DFT results

Task: estimate the r2SCAN result for vanadium replacing Si in β-silicon nitride (net magnetization 1 μB (q = 0), 2 μB (q = -1)) (remark: such values missed their lab check).
Answer: FWHM at 0 K of the luminescence from electron capture by a centre of charge 0 0.58 eV and PL band width W(0 K) for hole capture by the -1 state 0.57 eV

Q: What does DD-r²SCAN give for a substitutional Pt dopant in silicon (net magnetization 0 μB (q = 0), 1 μB (q = -1)) (remark: the spin is unsure; such values missed their lab check)?
A: The FWHM at 0 K of the luminescence from electron capture by a centre of charge 0 is 0.11 eV.

Q: What does HISS give for interstitial Ti in baddeleyite-type hafnium oxide (net magnetization 0 μB (q = +2), 1 μB (q = +1)) (remark: the spin is unsure; a lower electronic state was found; such values missed their lab check)?
A: The FWHM at 0 K of the luminescence from electron capture by a centre of charge +2 is 0.51 eV.

Q: What does DD-r²SCAN give for the complex formed by a missing N atom and In replacing Ga in gallium nitride (net magnetization 1 μB (q = +2), 0 μB (q = +1)) (remark: such values missed their lab check)?
A: The FWHM at 0 K of the luminescence from electron capture by a centre of charge +2 is 0.40 eV.

Task: estimate the r2SCAN result for interstitial Pt in 4H-SiC in P63mc (net spin 1 μB at charge -1 and 0 μB at charge -2) (remark: such values missed their lab check).
Answer: PL band width W(0 K) for hole capture by the -2 state 0.39 eV

Q: What does DD-r²SCAN give for interstitial Ag in quartz (silica) in P3221 (overall spin moment 1 μB when the defect charge is 0, 0 μB when it is -1, metastable arrangement when it is -1) (remark: one charge is never the lowest (negative U); such values missed their lab check)?
A: The FWHM at 0 K of the luminescence from electron capture by a centre of charge 0 is 0.65 eV and the PL band width W(0 K) for hole capture by the -1 state is 0.65 eV.